Simulation summary

r2SCAN+U run on FeCo3Li3O8 (C2/m, #12) finished: volume = 8.6 Å³ per atom
DFT-r2SCAN run on CrAg7 (Fm-3m) finished: volume = 17.2 Å³ per atom